Q: What does PBEsol+DMFT give for W2VSe6 (C2/m)?
A: The calculated band gap is 0.0 eV.

Q: What does LDA (VWN) give for SrHg5P4 (P-3m1)?
A: The density of states within about 0.2 eV of the Fermi level is 0.277 states/eV per atom.

Task: estimate the PBEsol+DMFT result for Ti2FeIr2PdZnGa (I212121) (-1.2% uniaxial strain parallel to [100]).
Answer: calculated band gap 0.0 eV

Task: estimate the PBEsol result for RbErS2 (R-3m) (at 6 GPa).
Answer: change in volume -10.11 %

Task: estimate the LDA result for HfMoTa2Si4 (Pmmm).
Answer: density of states within about 0.2 eV of the Fermi level 0.489 states/eV per atom

Task: estimate the PBEsol result for Ti3Co3NiPtAl2 (Cm) (-2.4% uniaxial strain parallel to [010]).
Answer: density of states within about 0.2 eV of the Fermi level 0.745 states/eV per atom, spin polarisation near the Fermi level 7.14 %, largest spin moment on one atom 0.704 μB, energy relative to the unstrained cell 4.575 meV/atom and uniaxial stress, positive in tension -4.351 GPa

Q: What does HSE06 give for Ga2Al4P3Sb3 (P-4m2)?
A: The calculated smallest direct gap is 1.139 eV and the hole mass (harmonic mean over directions) is 0.219 m_e.

Q: What does r2SCAN give for AlSe2 (P1) (keeping the GaSe2 lattice)?
A: The elastic Debye temperature is 221.5 K.

Q: What does SOGGA give for K4InBrCl4 (Cm) (remark: doubtful)?
A: The mean electron mass is 0.63 m_e.

Q: What does LDA give for ordered IrGa0.2Al0.8 (P4/mmm) (+1.5% [110]/[001] shear strain)?
A: The density of states within about 0.2 eV of the Fermi level is 0.310 states/eV per atom.

Task: estimate the HSE06 result for K2CdZnF6 (Fm-3m).
Answer: mean electron mass 0.47 m_e

Task: estimate the PBEsol result for CrHgTe4 (P2/m).
Answer: energy of formation -0.1 eV/atom